Calculated properties

| formula | symmetry | method | computed band gap [eV] |
|---|---|---|---|
| BaCuInF7 | C2/c | HSE06 | 5.42 |
| CrUS3 | Pnma | HSE06 | 0.35 |